PBEsol+U+V (each end's U and V by linear response) run on layered LiFeO2 (space group #166), element: Li finished: mean voltage for removing all the Li, by PBEsol+U+V = 4.33 V
PBEsol+U+V (each end's U and V by linear response) run on Li2Mn2(SO4)3 (space group Fmm2), element: Li finished: mean voltage for removing all the Li, by PBEsol+U+V = 5.30 V
PBEsol+U+V (each end's U and V by linear response) run on LiMn2AsO6 (space group #146), element: Li finished: mean voltage for removing all the Li, by PBEsol+U+V = 4.49 V